{"formula": "orthorhombic TaNb2O7F", "sg": "Cmmm", "xc": "r2SCAN", "formation energy [eV/atom]": -3.02}
{"formula": "K10Se4S", "sg": "I4/m", "xc": "r2SCAN+rVV10", "formation energy [eV/atom]": -1.29}
{"formula": "orthorhombic ordered Mg0.5Zn2.5Pd", "sg": "Pbam", "xc": "r2SCAN", "formation energy [eV/atom]": -0.37}
{"formula": "monoclinic Sr2ScMoO6", "sg": "C2/m", "xc": "r2SCAN+U", "formation energy [eV/atom]": -3.12}
{"formula": "rhombohedral Y8Ge3Te4Se", "sg": "R-3m", "xc": "r2SCAN+rVV10", "formation energy [eV/atom]": -1.57}
{"formula": "AgMgO2", "sg": "Cmmm", "xc": "r2SCAN", "formation energy [eV/atom]": -1.49}
{"formula": "rhombohedral Rb2BaOsO6", "sg": "R-3", "xc": "r2SCAN", "formation energy [eV/atom]": -1.79}
{"formula": "CsRbMn2Cl6", "sg": "P63/mmc", "xc": "r2SCAN+U+rVV10", "formation energy [eV/atom]": -1.96}
{"formula": "orthorhombic ZrWCr", "sg": "Imma", "xc": "r2SCAN", "formation energy [eV/atom]": 0.03}
{"formula": "hexagonal RbPbIO6", "sg": "P6_322", "xc": "r2SCAN", "formation energy [eV/atom]": -0.85}
{"formula": "Ag2PbNpCl8", "sg": "P-1", "xc": "r2SCAN+rVV10", "formation energy [eV/atom]": -1.46}
{"formula": "MgZnSnF6", "sg": "P312", "xc": "r2SCAN", "formation energy [eV/atom]": -2.89}
{"formula": "orthorhombic Y3Pt5Si", "sg": "Imma", "xc": "r2SCAN", "formation energy [eV/atom]": -1.30}
{"formula": "tetragonal BaLa4Cu5O12", "sg": "P4/m", "xc": "r2SCAN+U", "formation energy [eV/atom]": -2.36}
{"formula": "tetragonal Nb5RuIr4", "sg": "P4/mmm", "xc": "r2SCAN", "formation energy [eV/atom]": -0.49}
{"formula": "monoclinic Mn3Zn2Ga2", "sg": "C2/m", "xc": "r2SCAN", "formation energy [eV/atom]": -0.11}